DFT results

## He + Pt system (two neutral atoms in free space), lowest state identified, atoms colliding head-on, vs. initial relative kinetic energy
scalar-relativistic LDA results
remark: not checked against measurements; lacks spin-orbit coupling, which matters here
distance of closest approach (at 1 eV): 1.349 Å
distance of closest approach (at 3 eV): 1.230 Å
distance of closest approach (at 10 eV): 1.058 Å
distance of closest approach (at 30 eV): 0.873 Å
distance of closest approach (at 100 eV): 0.658 Å

## Na + Nb system (two neutral atoms in free space), lowest state identified, atoms colliding head-on, vs. initial relative kinetic energy
scalar-relativistic LDA results
remark: not checked against measurements
distance of closest approach (at 1 eV): 2.035 Å
distance of closest approach (at 3 eV): 1.803 Å
distance of closest approach (at 10 eV): 1.506 Å
distance of closest approach (at 30 eV): 1.247 Å
distance of closest approach (at 100 eV): 0.942 Å
distance of closest approach (at 300 eV): 0.695 Å

## Ga + Rb system (two neutral atoms in free space), lowest state identified, atoms colliding head-on, vs. initial relative kinetic energy
scalar-relativistic Hartree-Fock results
remark: not checked against measurements
distance of closest approach (at 1000 eV): 0.608 Å
distance of closest approach (at 3000 eV): 0.4229 Å

## O + Cl system (two neutral atoms in free space), lowest state identified, atoms colliding head-on, vs. initial relative kinetic energy
scalar-relativistic Hartree-Fock results
remark: not checked against measurements
distance of closest approach (at 1 eV): 1.341 Å
distance of closest approach (at 3 eV): 1.244 Å
distance of closest approach (at 10 eV): 1.096 Å
distance of closest approach (at 30 eV): 0.936 Å
distance of closest approach (at 100 eV): 0.743 Å
distance of closest approach (at 300 eV): 0.545 Å

## Ni + Ba system (two neutral atoms in free space), lowest state identified, atoms colliding head-on, vs. initial relative kinetic energy
scalar-relativistic PBE0 results
remark: not checked against measurements
distance of closest approach (at 1000 eV): 0.635 Å
distance of closest approach (at 3000 eV): 0.4554 Å

## K + Fe system (two neutral atoms in free space), lowest state identified, atoms colliding head-on, vs. initial relative kinetic energy
scalar-relativistic ωB97M-V results
remark: not checked against measurements
distance of closest approach (at 1000 eV): 0.4917 Å
distance of closest approach (at 3000 eV): 0.3289 Å

## Al + Sn system (two neutral atoms in free space), lowest state identified, atoms colliding head-on, vs. initial relative kinetic energy
scalar-relativistic MP2 results
remark: not checked against measurements; the basis may hold a barely bound electron too tightly
distance of closest approach (at 3000 eV): 0.3626 Å

## Ir + Bi system (two neutral atoms in free space), lowest state identified, atoms colliding head-on, vs. initial relative kinetic energy
scalar-relativistic CCSD(T) results
remark: not checked against measurements; lacks spin-orbit coupling, which matters here
distance of closest approach (at 1 eV): 1.968 Å
distance of closest approach (at 3 eV): 1.902 Å
distance of closest approach (at 10 eV): 1.763 Å
distance of closest approach (at 30 eV): 1.573 Å
distance of closest approach (at 100 eV): 1.313 Å

## an isolated pair of neutral Rb and Sn atoms, lowest electronic state found, head-on collision, by centre-of-mass energy
scalar-relativistic LDA results
remark: not checked against measurements
distance of closest approach (at 1000 eV): 0.686 Å
distance of closest approach (at 3000 eV): 0.4816 Å

## an isolated pair of neutral C and Cl atoms, lowest electronic state found, head-on collision, by centre-of-mass energy
scalar-relativistic LDA results
remark: not checked against measurements
distance of closest approach (at 1 eV): 1.197 Å
distance of closest approach (at 3 eV): 1.158 Å
distance of closest approach (at 10 eV): 1.065 Å
distance of closest approach (at 30 eV): 0.926 Å
distance of closest approach (at 100 eV): 0.722 Å
distance of closest approach (at 300 eV): 0.4921 Å

## an isolated pair of neutral Sb and Ta atoms, lowest electronic state found, head-on collision, by centre-of-mass energy
scalar-relativistic Hartree-Fock results
remark: not checked against measurements; lacks spin-orbit coupling, which matters here
distance of closest approach (at 1 eV): 2.223 Å
distance of closest approach (at 3 eV): 2.081 Å
distance of closest approach (at 10 eV): 1.844 Å
distance of closest approach (at 30 eV): 1.572 Å
distance of closest approach (at 100 eV): 1.263 Å

## Kr + Ru system (two neutral atoms in free space), lowest state identified, atoms colliding head-on, vs. initial relative kinetic energy
scalar-relativistic Hartree-Fock results
remark: not checked against measurements
distance of closest approach (at 1 eV): 2.508 Å
distance of closest approach (at 3 eV): 2.139 Å
distance of closest approach (at 10 eV): 1.771 Å
distance of closest approach (at 30 eV): 1.461 Å
distance of closest approach (at 100 eV): 1.154 Å
distance of closest approach (at 300 eV): 0.905 Å

## an isolated pair of neutral Al and Bi atoms, lowest electronic state found, head-on collision, by centre-of-mass energy
scalar-relativistic MP2 results
remark: not checked against measurements
distance of closest approach (at 300 eV): 0.832 Å
distance of closest approach (at 1000 eV): 0.584 Å

## Si + Ir system (two neutral atoms in free space), lowest state identified, atoms colliding head-on, vs. initial relative kinetic energy
scalar-relativistic PBE0 results
remark: not checked against measurements; lacks spin-orbit coupling, which matters here
distance of closest approach (at 1 eV): 1.616 Å
distance of closest approach (at 3 eV): 1.564 Å
distance of closest approach (at 10 eV): 1.444 Å
distance of closest approach (at 30 eV): 1.268 Å
distance of closest approach (at 100 eV): 1.032 Å
distance of closest approach (at 300 eV): 0.803 Å

## Rb + Sb system (two neutral atoms in free space), lowest state identified, atoms colliding head-on, vs. initial relative kinetic energy
scalar-relativistic ωB97M-V results
remark: not checked against measurements
distance of closest approach (at 1000 eV): 0.692 Å
distance of closest approach (at 3000 eV): 0.485 Å

## Na + Y system (two neutral atoms in free space), lowest state identified, atoms colliding head-on, vs. initial relative kinetic energy
scalar-relativistic PBE0 results
remark: not checked against measurements
distance of closest approach (at 1 eV): 2.302 Å
distance of closest approach (at 3 eV): 1.961 Å
distance of closest approach (at 10 eV): 1.596 Å
distance of closest approach (at 30 eV): 1.285 Å
distance of closest approach (at 100 eV): 0.948 Å
distance of closest approach (at 300 eV): 0.699 Å

## pair of neutral Cs atoms in vacuum, lowest state identified, atoms colliding head-on, vs. initial relative kinetic energy
scalar-relativistic PBE0 results
remark: not checked against measurements
distance of closest approach (at 1 eV): 2.968 Å
distance of closest approach (at 3 eV): 2.575 Å
distance of closest approach (at 10 eV): 2.162 Å
distance of closest approach (at 30 eV): 1.794 Å
distance of closest approach (at 100 eV): 1.392 Å
distance of closest approach (at 300 eV): 1.051 Å

## an isolated pair of neutral Rb and Zr atoms, lowest electronic state found, head-on collision, by centre-of-mass energy
scalar-relativistic r2SCAN results
remark: not checked against measurements
distance of closest approach (at 300 eV): 0.903 Å
distance of closest approach (at 1000 eV): 0.639 Å
distance of closest approach (at 3000 eV): 0.4586 Å

## Cr + Re system (two neutral atoms in free space), lowest state identified, atoms colliding head-on, vs. initial relative kinetic energy
scalar-relativistic ωB97M-V results
remark: not checked against measurements; lacks spin-orbit coupling, which matters here
distance of closest approach (at 1 eV): 1.769 Å
distance of closest approach (at 3 eV): 1.620 Å
distance of closest approach (at 10 eV): 1.436 Å
distance of closest approach (at 30 eV): 1.256 Å
distance of closest approach (at 100 eV): 1.041 Å

## Cr + Pb system (two neutral atoms in free space), lowest state identified, atoms colliding head-on, vs. initial relative kinetic energy
scalar-relativistic CCSD(T) results
remark: not checked against measurements
distance of closest approach (at 300 eV): 0.895 Å
distance of closest approach (at 1000 eV): 0.657 Å

## Ca + Kr system (two neutral atoms in free space), lowest state identified, atoms colliding head-on, vs. initial relative kinetic energy
scalar-relativistic MP2 results
remark: not checked against measurements; less sure, as one determinant describes the pair poorly
distance of closest approach (at 100 eV): 1.091 Å

## Ga + Kr system (two neutral atoms in free space), lowest state identified, atoms colliding head-on, vs. initial relative kinetic energy
scalar-relativistic MP2 results
remark: not checked against measurements
distance of closest approach (at 1000 eV): 0.604 Å
distance of closest approach (at 3000 eV): 0.419 Å

## Co + As system (two neutral atoms in free space), lowest state identified, atoms colliding head-on, vs. initial relative kinetic energy
scalar-relativistic Hartree-Fock results
remark: not checked against measurements
distance of closest approach (at 3000 eV): 0.3895 Å

## Ni + Pt system (two neutral atoms in free space), lowest state identified, atoms colliding head-on, vs. initial relative kinetic energy
scalar-relativistic PBE0 results
remark: not checked against measurements
distance of closest approach (at 300 eV): 0.868 Å
distance of closest approach (at 1000 eV): 0.654 Å
distance of closest approach (at 3000 eV): 0.480 Å